orthorhombic iridium monosilicide, wavelength: 633, thickness: 10 | r2SCAN, from the optical spectrum | plasma frequency of the conduction electrons 3.80 eV